Computed values

Calculations on the reaction N-H* + Hf(NMe2)4 → N-Hf(NMe2)3* + HNMe2 (Hf(NMe2)4 = tetrakis(dimethylamido)hafnium) at a full inhibitor layer of 2,2,6,6-tetramethyl-3,5-heptanedione (enol) (bound by Hthd + NH2* → C11H19O2* + NH3; 1.7 per nm²) on amorphous Si3N4 with 4.3 NH2 and 4.3 NH per nm² (1.16 nm² cell) with rev-vdW-DF2//r2SCAN+rVV10 (remark: not checked against measurements; from a constrained structure, not a true saddle; its edge-sharing tetrahedra may be unusually reactive; one patch of a glass that a learned potential made; the slab has a lower form) yield an ETS relative to the separated reactants of 5.83 eV, an ETS − EIS, with the adsorbed state as initial state (IS) of 6.42 eV and a transition-state destabilization by the inhibitor (positive if raised), inhibited minus uninhibited surface at their respective best sites of 6.46 eV.

Calculations on the reaction Ru(EtCp)2 → C14H17Ru* + H* (by C-H scission; Ru(EtCp)2 = bis(ethylcyclopentadienyl)ruthenium) at a full inhibitor layer of pentanenitrile (bound by BuCN → C5H8N* + ½ H2; 2.5 per nm²), less one molecule per cell, on bare Ru(0001) surface (1.57 nm² supercell) with r2SCAN+rVV10 (remark: not checked against measurements) yield an ETS relative to the separated reactants of -0.06 eV, an ETS − EIS, with the adsorbed state as initial state (IS) of 0.86 eV, a transition-state destabilization by the inhibitor (positive if raised), inhibited minus uninhibited surface at their respective best sites of 2.23 eV and a reaction energy from the separated reactants to the adsorbed products of -1.01 eV.